At the HSE06 level, tetragonal NaGaTe2 [P-4m2] (+1% biaxial strain in the (001) plane) shows a strain perpendicular to the (001) plane of -0.819 %.
According to PBEsol, NiTlS [C2/m] has a ΔH_f of -0.29 eV atom⁻¹.
According to r2SCAN, tetragonal Ti8W [I4/mmm] has a minimum optical phonon frequency ω_min at the Γ point (imaginary modes negative) of -106.1 cm^-1.
Measurements on Ti (Im-3m) find a density of 4.35 g/cm³ (β, bcc, high-temperature phase) and a = 3.306 Å (β, bcc, high-temperature phase, above 880 °C). At the r2SCAN level, Ti [Im-3m] shows a ρ_calc of 4.620 g/cm^3, a mean nearest-neighbour (NN) spacing of 2.817 angstrom, an a of 3.253 angstrom and a mean distance d_avg of the 8 nearest atoms from the Ti site of 2.817 angstrom.
At the HSE06 level, monoclinic KBiSSe [Cm] shows a relative energy vs. the R3m ordering with 33% heteroatomic pairs of 3.508 meV per atom.
At the OFR2 level, orthorhombic Mn3AlB4 [Pmmm] (remark: doubtful: it includes the strain energy of another functional's geometry) shows a ΔH_f of -0.39 eV atom⁻¹.
According to vdW-DF2, tetragonal LiSr2AgO4 [P4/mmm] has a ΔH_f of -2.17 eV atom⁻¹.
According to DD-PBE0, SNF3 [Pnma] (at 4 GPa) has a calculated bandgap energy of 9.09 eV.